First-principles data

| formula | space group | case | theory | theoretical band gap Eg [eV] |
|---|---|---|---|---|
| Ir1 Nb1 Si1 | F-43m | - | M08-SO | 3.6 |
| Ga2Al2AsBi3 | P3m1 | - | WC | 0.0 |
| In2 N1 O1 Ti6 | Fm-3m | - | hybrid DFT (HSE06) | 0.0 |
| SnGe2As3 | Cm | - | HSE06+D3(BJ) | 0.7 |
| Bi1 Ga1 O6 Se1 | P312 | - | DFT-PBEsol | 1.6 |
| Cd2SSe | I-42d | - | r2SCAN+D4 | 1.3 |
| Ge1 K1 P1 | R3m | - | hybrid DFT (HSE06) | 1.4 |
| Pb2 Sn1 Sr1 Te4 | P4/mmm | - | DFT-PBEsol | 0.6 |
| B1 Ca1 Pt3 | P4mm | - | hybrid DFT (HSE06) | 0.0 |
| HfNi2Si2 | I4/mmm | +2% uniaxial strain along [001], other dimensions held | hybrid DFT (HSE06) | 0.0 |
| Al1 B1 Ga2 Sb4 | P-42m | - | hybrid DFT (HSE06) | 0.6 |
| Ba1 Mn2 O1 Sb2 | P4/mmm | - | AM05+U+SOC | 0.0 |